DFT results

* LaTi<sub>2</sub>Ni in P4/mmm: BEEF-vdW (remark: without LO-TO splitting) highest zone-center phonon frequency 226 cm⁻¹